Computed values

## gas-phase oxidative addition CuCp + CH3CH2I → Cu(C2H5)CpI
ωB97M-V//ωB97X-D3(BJ) results
remark: this method missed its lab check on activation energies; backside and radical paths weren't searched
298 K activation enthalpy for the singlet channel measured from the separated-reactant asymptote: -24.6 kJ mol⁻¹

## the gas-phase reaction Ru(cyclo[CHCHCHCHN])(EtCp) + Si(NH2)4 → Ru(cyclo[CHCHCHCHN])(NHSi(NH2)3) + EtCpH, second reactant: a molecular model of an amino group; surface modeled: silicon nitride; EtCpH: 1-ethylcyclopentadiene
PW6B95-D3(BJ)//ωB97X-D3(BJ) results
remark: not checked against measurements; the saddle lies below the separated products; another of the model's groups binds in the highest saddle, which may lie too low
298 K activation enthalpy for the singlet channel measured from the separated-reactant asymptote: 193.3 kJ mol⁻¹

## gas-phase oxygen atom transfer (OAT) reaction of RuCl₄ with N₂O forming RuOCl₄ and N₂
r2SCAN-D4//ωB97X-D3(BJ) results
remark: the same calculation in ωB97M-V missed its lab check on activation energies; a ground state's spin is unsure; spin-contaminated; a far lower saddle may exist
298 K activation enthalpy for the singlet channel measured from the separated-reactant asymptote: 101.7 kJ mol⁻¹

## the gas-phase ligand exchange PtF6 + TiCl4 → PtClF5 + TiCl3F
PW6B95-D3(BJ)//ωB97X-D3(BJ) results
remark: not checked against measurements; strong spin-orbit coupling is left out
TS enthalpy relative to isolated reactants (triplet surface, T = 298 K): -57.7 kJ mol⁻¹

## the gas-phase protolysis In(CH3)2F + HF → In(CH3)F2 + CH4
ωB97M-V//ωB97X-D3(BJ) results
remark: this method missed its lab check on activation energies
298 K activation enthalpy for the singlet channel measured from the separated-reactant asymptote: 28.1 kJ mol⁻¹

## the gas-phase reaction CoCp(CO) + Si(OOH)(OSiH3)3 → CoH(OOSi(OSiH3)3)Cp(CO), second reactant: a molecular model of a hydroperoxide; surface modeled: silica
PBE0-D3(BJ)//ωB97X-D3(BJ) results
remark: not checked against measurements
TS enthalpy relative to isolated reactants (triplet surface, T = 298 K): 85.0 kJ mol⁻¹

## insertion SiH₂I₂(g) + SiHCl(g) → SiH₂ISiHClI(g)
ωB97M-V//ωB97X-D3(BJ) results
remark: this method missed its lab check on activation energies
298 K activation enthalpy for the singlet channel measured from the separated-reactant asymptote: -8.7 kJ mol⁻¹

## reaction of Zr(OH)₂Cl₂ with H₂O to form Zr(OH)₃Cl and HCl in the gas phase
r2SCAN-D4//ωB97X-D3(BJ) results
remark: the same calculation in ωB97M-V missed its lab check on activation energies; the saddle lies below the separated products
298 K activation enthalpy for the singlet channel measured from the separated-reactant asymptote: 10.2 kJ mol⁻¹